An O atom (bonded to 1 Ga and 3 Zn; 3.34 Å from the defect) at an O vacancy (charge 0; the missing O was bonded to 4 Zn; nearest metals Zn at 1.5 Å, Zn at 1.8 Å, Zn at 1.9 Å, Zn at 2.5 Å and Zn at 3.3 Å) in amorphous Ga-Zn oxide (Ga:Zn = 1:5) was studied in LAK on r²SCAN geometries (remark: such values missed their lab check; a learned potential made the glass), where its C_Q (e²qQ/h) of ¹⁷O equals -4.41 MHz. Within DFT (r2SCAN), the carbon interstitial in zinc-blende boron nitride (charge -1, 1 unpaired electron) is found to have an on-site spring constant k$_{min}$ of carbon in the most compliant direction of 14.6 eV/Å², an intermediate principal value of the onsite force-constant tensor Φ$_{ii}$ of the carbon atom of 63.6 eV/Å² and an on-site IFC of C (stiffest axis) of 79.9 eV/Å².